Calculated properties

1. blue gold (AuIn₂), uniaxial [111] strain of -1.6%: PBEsol+SOC electronic density of states near the Fermi level (within about 0.2 eV) 0.341 states/eV per atom, mean carrier speed at the Fermi energy 10.93 10⁵ m/s, elastic strain energy 1.060 meV per atom, σ_uniaxial (tensile > 0) -1.114 GPa
2. YSc3C2Te2 in P3m1: r2SCAN E_f -1.07 eV/atom
3. Ba₂NiCu in #38, same cell size and shape as Ba₂PtCu: PBEsol ρ(300 K) 50.5 μΩ cm
4. Ni2Ag3 in R-3m, on the lattice of Pt2Ag3: LDA electronic density of states near the Fermi level (within about 0.2 eV) 1.075 states/eV per atom, spin polarisation near the Fermi level -51.88 %, max. atomic spin moment ms 0.346 μB
5. Sb3Se2 in R-3m: BEEF-vdW wavenumber of the lowest-lying optical phonon at the Brillouin zone centre (negative if imaginary) 30.44 cm-1
6. TiCr₃ in #71: r2SCAN electronic density of states near the Fermi level (within about 0.2 eV) 0.816 states/eV per atom, mean carrier speed at the Fermi energy 3.440 10⁵ m/s
7. Nb₄CP₂N in #164: r2SCAN phonon-limited basal-plane resistivity at 300 K 53.26 μΩ cm, phonon resistivity ρph parallel to c at T = 300 K 57.70 μΩ cm, λ 1.257, mean free path le of conduction electrons at 300 K 2.532 nm
8. HfPt2Ga in P63/mmc, -0.75% biaxial strain in the (11-20) plane: HISS theoretical energy band gap 0.00 eV
9. Pt2NiGe in Fmmm: PBEsol (remark: doubtful) ρ(300 K) 41.6 μΩ cm
10. Cs2POF5 in I4mm: LDA theoretical energy band gap 4.64 eV
11. SrHe₂TiF₆ in #225, same cell size and shape as CaHe₂TiF₆: HSE06+BSE Eb^exc of the direct-exciton ground state 3.717 eV, first bright exciton energy EX 4.606 eV, refractive index n at 589 nm with electron-hole interaction 1.553
12. Hf₂TaS₂Se₄ in #156: r2SCAN+D3(BJ) E_f -1.41 eV/atom
13. Ca₂AuGa₃ in #8: HSE06 (remark: doubtful: it includes the strain energy of another functional's geometry) E_f -0.62 eV/atom
14. Cu₂ZnZrSe₄ in #121: GLLB-SC theoretical energy band gap 1.94 eV
15. KSmTe₂ in #166: PBEsol electronic density of states near the Fermi level (within about 0.2 eV) 2.475 states/eV per atom, mean carrier speed at the Fermi energy 0.586 10⁵ m/s, spin polarisation near the Fermi level 95.58 %, max. atomic spin moment ms 5.282 μB
16. Pd₂NiSn in #123: PBEsol theoretical energy band gap 0.00 eV